Q: What does r2SCAN give for Lu3BiO3 (#12)?
A: The electron density of states mass is 6.7 m_e, the effective density of conduction states at 300 K is 4.3e+20 per cm³, the distance to the next conduction band is 0.46 eV, the hole mass is 0.26 m_e, the hole density of states mass is 1.3 m_e and the effective density of valence states at 300 K is 3.6e+19 per cm³.